DFT results

crystal	system	method	remark	result
pristine MgO (100) facet	surface Mg atom (bonded to 5 O, and to Cl of the adsorbate; 0.1 Å above the adsorbate-free surface's top heavy atom; one of 3 alike) beside intact adsorbed SiHCl3, coverage 0.71 per nm²	PBEsol ΔSCF on r²SCAN+rVV10 geometries	its lab check passed, but had no case like this; a bond of the surface opens	Mg 2p3/2 BE shift from the substrate signal 0.73 eV
pristine GaAs (110) facet	Mg atom (bonded to 7 C, and to As of the surface) of intact adsorbed MgCp2, coverage 0.74 per nm²	r²SCAN ΔSCF on r²SCAN+rVV10 geometries	not checked against measurements; partly dissociated, with a bond stretched by over 18%	Mg 2p3/2 core-level binding-energy shift relative to Mg with 10 C neighbours in gaseous bis(cyclopentadienyl)magnesium -1.03 eV; initial-state part of the Mg 2p3/2 shift (relative to Mg bonded to 10 C in gaseous MgCp2) 0.86 eV; final-state (screening) part of the Mg 2p3/2 shift (relative to Mg bonded to 10 C in gaseous MgCp2) -1.89 eV
α-Al2O3 (0001) (hydroxylated, bridging OH: 15.3 nm⁻²)	Mg atom (bonded to 2 C, and to 3 O of the surface) of intact adsorbed Mg(EtCp)2, coverage 0.73 per nm²	PBEsol ΔSCF on r²SCAN+rVV10 geometries	not checked against measurements; partly dissociated, with a bond stretched by over 18%	core-level Mg 2p3/2 binding-energy shift (relative to Mg bonded to 10 C in gaseous Mg(EtCp)2) -2.58 eV